Simulation summary

ωB97X-D3(BJ) gives gaseous MoF4Cl2⁻ (doublet, anion of: dichlorotetrafluoromolybdenum) a vibrational zero-point energy of 0.300 eV, a lowest harmonic vibrational frequency of 91 cm-1 and a highest harmonic frequency ω_max of 684 cm-1.
ωB97X-D3(BJ) predicts that gaseous Ti(OtBu)⁻ (triplet, anion of: (tert-butoxo)titanium) has a vibrational zero-point energy of 3.395 eV.
ωB97X-D3(BJ) gives gaseous SiPh(OMe)3⁺ (doublet, cation of: trimethoxy(phenyl)silane) a vibrational zero-point energy of 5.968 eV.
ωB97X-D3(BJ) gives gaseous InMeF2⁻ (doublet, anion of: difluoro(methyl)indium) a vibrational zero-point energy of 1.018 eV, a lowest harmonic vibrational frequency of 40 cm-1 and a highest harmonic frequency ω_max of 3140 cm-1.